| Compound | Space group | Case | Functional | Remark | Result |
|---|---|---|---|---|---|
| orthorhombic V2TiMoS8 | #25 | Cd substitutional on vanadium (site 2 of 2), site fraction 1/4 | r2SCAN+D3(BJ) | - | energy of substitution 5.06 eV |
| hexagonal CaAlAsO | #186 | - | DFT (PBEsol) | - | calculated band gap 2.03 eV |
| trigonal Pt2Ga2Al | #164 | Sn substitutional on Ga, site fraction 1/18 | r2SCAN-L | doubtful: it includes the strain energy of another functional's geometry | energy of substitution 0.73 eV |
| trigonal HfNb3Mo2N6 | #156 | W substitutional on Mo (site 2 of 2), site fraction 1/8 | DFT (PBEsol) | - | lattice parameter along the a axis 2.956 angstrom; lattice parameter c 16.46 angstrom; avg. dopant–NN distance (6 neighbors) 2.135 angstrom; ΔV_atom/V_atom 0.056 % |
| rhombohedral Sc5N4 | #166 | neutral N-site vacancy (site 1 of 2), simulation box of 36 atoms | DFT (r2SCAN) | - | DOS within ~0.4 eV of E_F 0.371 states/eV per atom |
| Ti4NbN4 | I4/m | (100) surface, 10.0 Å film | hybrid DFT (HSE06) | - | calculated band gap 0.00 eV |
| cubic Nb3Co | #223 | - | DFT (PBEsol) | - | DOS within ~0.4 eV of E_F 1.046 states/eV per atom |
| Mn4GaAl5 | C2/m | - | BLYP | - | DOS within ~0.2 eV of E_F 0.589 states/eV per atom; spin polarization near E_F -25.86 %; largest local spin magnetic moment μ_spin 2.303 μ_B |
| orthorhombic ZnHg2Te3 | #36 | - | Stillinger-Weber (force field) | - | V/N 31.8 Å³ per atom |
| cubic CrRh3 | #221 | - | DFT (r2SCAN) | - | magnetic moment 0.42 Bohr magnetons per atom |
| Hf3Pt2PdZnIn2 | - | (010) film, about 13 Å thick ({10-10} on the underlying hexagonal axes) | DFT (PBEsol) | - | DOS within ~0.2 eV of E_F 0.696 states/eV per atom |
| SrCo2Ga2 | I4/mmm | - | DFT (PBEsol) | - | DOS within ~0.2 eV of E_F 0.422 states/eV per atom; G_Hill 38.26 GPa; VRH Young's modulus 97.44 GPa; C11 144.9 GPa; C12 42.86 GPa; C13 50.93 GPa |
| rhombohedral K3Au3As2 | #166 | - | DFT (r2SCAN) | - | V/N 27.7 Å³ per atom |
| tetragonal FeCu8(001) surface | #139 | film 3.5 angstroms in thickness | hybrid DFT (HSE06) | not the ground state | magnetic moment 0.39 Bohr magnetons per atom |
| tetragonal Ti2Ni2Sn(100) surface | #136 | film 13.5 angstroms in thickness | GAM | - | calculated band gap 0.00 eV |
| Ta2Te2Se | - | neutral Te vacancy (site 1 of 2) in a sheet, 30-atom cell | HISS | - | calculated largest eigenvalue gap in the neighborhood of the Fermi level 0.321 eV; calculated energy gap between occupied and unoccupied states 0.321 eV |
| tetragonal Ca2Pt4AgGa3 | #115 | - | optB88-vdW | - | DOS within ~0.4 eV of E_F 0.369 states/eV per atom |
| PdNi7 | R-3m | (11-20) surface, 3.8 Å film | DFT (PBEsol) | - | average distance from each atom to its closest neighbor 2.336 angstrom; slab thickness d between the centres of the outermost atoms 2.836 angstrom; shortest nearest-neighbor distance 2.238 angstrom |
| 1T-PtS2 | P-3m1 | Fe substituting for Pt, 1 in 9 | r2SCAN+rVV10 | - | lattice parameter along the a axis 3.541 angstrom; lattice parameter c 5.016 angstrom; avg. dopant–NN distance (6 neighbors) 2.305 angstrom; ΔV_atom/V_atom -4.108 % |
| Mg2Pd4Sn3 | C2/m | - | r2SCAN+SOC | doubtful: it includes the strain energy of another functional's geometry | formation enthalpy -0.59 eV atom⁻¹ |
| tetragonal IrCo | #141 | neutral Ir-site vacancy, simulation box of 36 atoms | DFT (r2SCAN) | doubtful | net magnetic moment of the simulation cell (spin only) 36.54 μ_B |
| monoclinic TiAu9(010) surface | #12 | film 8.0 angstroms in thickness | hybrid DFT (HSE06) | - | workfunction 4.85 eV |
| rhombohedral Y2InP | #166 | - | DFT (PBEsol) | - | V/N 25.3 Å³ per atom |
| CaScCuSe3 | P21/m | - | DFT (PBEsol) | doubtful: the gap is so narrow that the bands may be inverted | electron effective mass m* 0.46 m₀ |
| rhombohedral IrPt3Ni3 | #148 | - | hybrid DFT (HSE06) | - | calculated band gap 0.00 eV |
| rhombohedral Mn3PtS8 | #166 | neutral S-site vacancy (next to 2 Mn and 1 Pt), simulation box of 24 atoms | r2SCAN+rVV10 | - | net magnetic moment of the simulation cell (spin only) 18 μ_B; largest local spin magnetic moment μ_spin 3.381 μ_B |
| orthorhombic NiB | #63 | F substitutional on B, site fraction 1/12 | HISS | - | DOS within ~0.4 eV of E_F 0.207 states/eV per atom |
| monoclinic Hf4S7Se | #8 | sheet, thickness 1 layer | MACE-MPA-0+D3(BJ) (machine-learned potential) | - | energy of cleavage 0.40 J/m² |
| tetragonal LaRhPdIn2 | #129 | - | hybrid DFT (HSE06) | - | DOS within ~0.2 eV of E_F 0.506 states/eV per atom |
| orthorhombic CuGeO3 | - | sheet, 2L | r2SCAN+D3(BJ) | not the ground state | electron affinity 5.90 eV |
| monoclinic CsRbLiSb | #11 | - | DFT (r2SCAN) | - | strong optical absorption onset E_onset at 10 μm⁻¹ 2.081 eV; reflectivity at 589 nm 29.91 %; refractive index n (λ = 589 nm) 3.332; extinction coefficient at 589 nm 0.501; refractive index n (λ = 193 nm) 0.965; extinction coefficient at 193 nm 0.881 |
| tetragonal K3CrO8 | #121 | neutral native O interstitial, simulation box of 24 atoms | DFT (r2SCAN) | - | net magnetic moment of the simulation cell (spin only) 2 μ_B; largest local spin magnetic moment μ_spin 1.111 μ_B |